Simulation summary

Formula, Symmetry, Theory, Result
Zn2PdO4, P4122, r²SCAN shifted to the HSE06 gap, refractive index at long wavelengths 2.47; electronic permittivity 6.11; refractive index at 589 nm 2.67; birefringence at long wavelengths 0.018; birefringence at 589 nm 0.039; Abbe number 8.7
PbCo3(CO3)4, R32, r²SCAN+U shifted to the HSE06 gap, refractive index at long wavelengths 1.84; electronic permittivity 3.39; refractive index at 589 nm 1.87; birefringence at long wavelengths 0.204; birefringence at 589 nm 0.218; Abbe number 38
Na2SnGeCl6, R3, r²SCAN+rVV10 shifted to the HSE06 gap, refractive index at long wavelengths 1.83; electronic permittivity 3.34; refractive index at 589 nm 1.88; birefringence at long wavelengths 0.017; birefringence at 589 nm 0.022; Abbe number 21
K2Cu2ThSe4, C2/m, r²SCAN+rVV10 shifted to the HSE06 gap, refractive index at long wavelengths 2.47; electronic permittivity 6.11; refractive index at 589 nm 2.73; birefringence at long wavelengths 0.211; birefringence at 589 nm 0.319; onset of direct absorption at 1 per μm 2.19 eV
CuCdZnF6, P-31c, r²SCAN shifted to the HSE06 gap, refractive index at long wavelengths 1.50; electronic permittivity 2.25; refractive index at 589 nm 1.51; birefringence at long wavelengths 0.033; birefringence at 589 nm 0.034; Abbe number 79
Ba2ThMg2Bi4, C2/m, r²SCAN+rVV10 shifted to the HSE06 gap, refractive index at long wavelengths 3.88; electronic permittivity 15.1; refractive index at 589 nm 4.35; birefringence at long wavelengths 0.441; birefringence at 589 nm 0.553; onset of direct absorption at 1 per μm 0.45 eV
Cs3W2Cl9, P63/mmc, r²SCAN+U+rVV10 shifted to the HSE06 gap, refractive index at long wavelengths 1.92; electronic permittivity 3.69; refractive index at 589 nm 1.99; birefringence at long wavelengths 0.062; birefringence at 589 nm 0.096; Abbe number 17
Mg2NbN3, C2/c, r²SCAN shifted to the HSE06 gap, refractive index at long wavelengths 2.45; electronic permittivity 5.99; refractive index at 589 nm 2.60; birefringence at long wavelengths 0.210; birefringence at 589 nm 0.284; onset of direct absorption at 1 per μm 3.03 eV
Rb2CdSnSe4, I-42m, r²SCAN+rVV10 shifted to the HSE06 gap, refractive index at long wavelengths 2.32; electronic permittivity 5.39; refractive index at 589 nm 2.49; birefringence at long wavelengths 0.206; birefringence at 589 nm 0.242; onset of direct absorption at 1 per μm 2.73 eV
CsRb2PaS4, C2/m, r²SCAN+rVV10 shifted to the HSE06 gap, refractive index at long wavelengths 2.10; electronic permittivity 4.41; refractive index at 589 nm 2.22; birefringence at long wavelengths 0.179; birefringence at 589 nm 0.224; Abbe number 11
PrGdCl3, C2/m, r²SCAN+rVV10 shifted to the HSE06 gap, refractive index at long wavelengths 2.74; electronic permittivity 7.50; refractive index at 589 nm 3.17; birefringence at long wavelengths 0.378; birefringence at 589 nm 1.973; onset of direct absorption at 1 per μm 1.26 eV
Zn3Cr4(PO4)6, P-1, r²SCAN+U shifted to the HSE06 gap, refractive index at long wavelengths 1.79; electronic permittivity 3.19; refractive index at 589 nm 1.81; birefringence at long wavelengths 0.039; birefringence at 589 nm 0.041; Abbe number 45